Calculated properties

PBEsol gives Nb3Cu [Pm-3n] a calculated band gap of 0.00 eV.
PBE0 gives AuCuRb2I4Br2 [Fmmm, No. 69] a calculated band gap of 2.06 eV.
PBEsol predicts that the (10-10) surface of NbMnAs [P-62m] (16.7 Å film) (remark: not the ground state; doubtful) has a calculated band gap of 0.00 eV.
HSE06 predicts that a (010)-oriented Al5NAs4 surface [Cm, No. 8] (7.7 Å film) has a calculated band gap of 1.96 eV.
HSE06 gives a (100)-oriented MnTiO4 surface [I-4m2, No. 119] (3.7 Å film) a calculated band gap of 2.52 eV.
HSEsol gives Sn2InPd8 [Immm, No. 71] a calculated band gap of 0.00 eV.
sX-LDA gives a (110)-oriented Al2SbBi surface [I-42d, No. 122] (13.3 Å film) a calculated band gap of 0.78 eV.
LDA predicts that a (10-10)-oriented Ga2RuSc6 surface [P-62m, No. 189] (19.8 Å film) has a calculated band gap of 0.00 eV.
optB88-vdW predicts that a (100)-oriented ordered Hg0.6Zn0.4Te surface [Imm2, No. 44] (4.5 Å film) has a calculated band gap of 1.89 eV.
HISS gives Zn8InGa3Mg4 [P-1] a calculated band gap of 0.00 eV.
HSE06 gives Ga3Fe7 [C2/m, No. 12] a calculated band gap of 0.00 eV.
rVV10 predicts that a sheet of HfNb2Te6 [C2/m] (1 layer) has a calculated band gap of 0.00 eV.
AM05 predicts that α-Nb2C [Pnma, No. 62] has a calculated band gap of 0.00 eV. Experimentally, NbC0.5 (alloy, orthorhombic) has a band gap of 0 eV (a metal, no gap).
HSE06 predicts that ordered Be3Cd0.5Hg0.5S4 [F-43m, No. 216] has a calculated band gap of 3.61 eV.
HISS gives a (001)-oriented VCa3N3 surface [Cmcm, No. 63] (10.0 Å film) a calculated band gap of 1.51 eV.
HSE06 gives PbSnSb2O4Cl2 [Amm2, No. 38] a calculated band gap of 2.54 eV.
HSE06 predicts that a (010)-oriented ZnZr2Si surface [Amm2, No. 38] (5.7 Å film) has a calculated band gap of 0.00 eV.
HSE06 predicts that Y2SiGeO7 [P43, No. 78] has a calculated band gap of 6.34 eV.
HSE12s gives a (101)-oriented Ga4La9 surface [I4/m, No. 87] (9.3 Å film) a calculated band gap of 0.00 eV.
HSE06 gives NiSrH6 [R-3m, No. 166] a calculated band gap of 3.08 eV.
r²SCAN+D3(BJ)-ATM predicts that In3Al2AsSb4 [I-4m2] has a calculated band gap of 0.50 eV.
HSE06 gives Al3In2P3S3 [Pmm2, No. 25] a calculated band gap of 2.37 eV.
MS0 gives a (100)-oriented NiCo4 surface [C2/m, No. 12] (10.6 Å film) a calculated band gap of 0.00 eV.
TM predicts that BiAgCa [Pnma, No. 62] has a calculated band gap of 0.00 eV.
r²SCAN+SOC predicts that W3Nb [Immm, No. 71] has a calculated band gap of 0.00 eV.
HSE12 gives a (001)-oriented ZnAs2 surface [P21/c, No. 14] (3.9 Å film) a calculated band gap of 1.31 eV. In the lab, bulk ZnAs2 (P21/c) shows a band gap of 0.92 eV.
PBEsol+DMFT predicts that a (110)-cut slab of NiSe (about 9 Å thick) has a calculated band gap of 0.00 eV.
WC predicts that a (10-11)-cut slab of Y2C (about 9 Å thick, with Sc for the outermost Y) has a calculated band gap of 0.00 eV.
r2SCAN gives a (110) film of MgScRhPd (about 11 Å thick, with Ag for the outermost Mg) a calculated band gap of 0.00 eV.
LDA gives the (110) surface of HfSnS3Se [Imm2] (10.4 Å film) a calculated band gap of 0.83 eV.
r2SCAN predicts that TiTaZr2O8 [C222, No. 21] has a calculated band gap of 0.33 eV.
HSE06 gives the (100) surface of HfRuPdGa [I-4m2] (6.3 Å film) a calculated band gap of 0.00 eV.